Calculated properties

Q: What does PBEsol give for a fluorite-type ScH2(110) slab (space group Fm-3m) (5.0 Å thin film)?
A: The surface energy is 1.45 J/m2.

Task: estimate the PBE result for Zr3C2N (space group Immm).
Answer: volume 12.8 Å³/atom

Task: estimate the PBEsol result for a freestanding sheet of SnGeBi2Sb2Te8.
Answer: mean distance to the nearest neighbour 2.957 Å, height between the outermost atoms 11.18 Å, lattice constant a 4.261 Å, lattice constant b 7.394 Å, mean distance from Ge to its 3 nearest neighbours 2.790 Å and mean distance from Sn to its 3 nearest neighbours 2.949 Å

Task: estimate the PBE result for Sn3Ge3N8 (space group P-6).
Answer: computed widest gap near the Fermi level 0.554 eV and computed gap between filled and empty levels 0.554 eV